Computed values

We ran r²SCAN on hexagonal Y-Rh-Cd compound Y₃Rh₂Cd₃ (P6̄2m) and found that its energy of formation is -0.6 eV per atom. When W(100) (Im3̄m)/InNbO₄(010) (P2/c) is calculated with r2SCAN+rVV10 with HSE06 band edges (remark: this method failed a lab check: a barrier's change between two metals on one substrate), the electron barrier is 0.581 eV and the hole barrier is 4.29 eV. When monolayer GeSe on Os(0001) is calculated with r2SCAN+rVV10 (remark: the sheet didn't stay whole), the unrelaxed work of separation is 2.15 J/m², the spacing is 2.42 Å, the work function of the contact is 5.45 eV and the change of vacuum level on adding the sheet is -1.25 eV. We ran r2SCAN+rVV10 on InAs(111)A (F4̄3m) covered by WSe₂(0001) (P6₃/mmc) and found that its work of separation is 0.349 J/m², its shortest distance across is 3.30 Å and its interface dipole is -0.167 eV.